Calculated properties

thermal ALD of Ru on Ru(101̄5) using Ru(dmbd)(CO)₃ and N₂H₄, doses: 10 Pa for 2 s then 100 Pa for 10 s, with 5 s purges, dmbd: 2,3-dimethylbutadiene / a mean-field microkinetic model on RPBE//rev-vdW-DF2 (worse than guessing on published processes) (remark: this model missed its lab check; every site acts as a step edge in the model; the model has no sink for the precursor's carbon, so any that stays limits growth; self-limited growth; growth that counts as self-limited may still rise with the dose) / net areal density of Ru atoms added per cycle at 400 °C 2.0 atoms/nm²